r2SCAN+rVV10 run on NbP4S10Cl5 [P-1] finished: electron effective mass at 15° from the c axis = 45 m0
r2SCAN+rVV10 run on Ra2CuO2Cl [R-3m] finished: electron effective mass in the ab plane = 0.63 m0, effective mass of electrons along the crystallographic c axis = 0.53 m0